Calculated properties

Within r2SCAN with spin–orbit coupling, VMnRu2 (P4/mmm) is found to have a magnetic anisotropy constant of -1.45 MJ/m³ and a magnetic anisotropy energy of -0.49 meV per magnetic atom.
Within r2SCAN with spin–orbit coupling, orthorhombic Mn<sub>3</sub>SiC (#63) is found to have a magnetic anisotropy constant of 0.17 MJ/m³, a magnetic anisotropy energy of 0.019 meV per magnetic atom, a magnetic anisotropy field of 0.26 T, a magnetic hardness parameter of 0.29 and a bound on the energy product of 277 kJ/m³.